Computed values

[r2SCAN+D3(BJ)-ATM+SOC] In3Al2AsSb4 (space group C2), V_In^× (next to 4 Sb), 30-atom cell, from the pure elements (remark: doubtful: it includes the strain energy of another functional's geometry): defect formation energy = 3.06 eV
[PBEsol] Mg2Pb2Se3Te (space group P1), V_Pb^× (next to 4 Se and 2 Te), 32-atom cell, from the pure elements: defect formation energy = 1.82 eV
[HSE06] Zr3TiN4 (space group Cmmm), neutral N vacancy (next to 1 Ti and 5 Zr), 32-atom cell, from the pure elements (remark: doubtful: it includes the strain energy of another functional's geometry): defect formation energy = 3.13 eV
[TM] ZrTi2Pt9 (space group P4/mmm), V_Pt^× (site 4 of 4), 24-atom cell, from the pure elements (remark: doubtful: it includes the strain energy of another functional's geometry): defect formation energy = 2.44 eV
[r2SCAN] Ba2VS4 (space group P21/m), v_S^× (site 1 of 3), 28-atom cell, from the pure elements: defect formation energy = 3.24 eV
[SevenNet-l3i5 (machine-learned potential)] CdHg5Te6 (space group P3m1), neutral Hg-on-Te antisite (site 3 of 6), 36-atom cell, from the pure elements: defect formation energy = 0.90 eV
[BEEF-vdW] Pd5SnGe (space group P4/mmm), neutral Pd-on-Sn antisite, 28-atom cell, from the pure elements (remark: doubtful: it includes the strain energy of another functional's geometry): defect formation energy = 1.64 eV
[r2SCAN] LaB2C (space group R-3m), C_B^×, 48-atom cell, from the pure elements: defect formation energy = 0.74 eV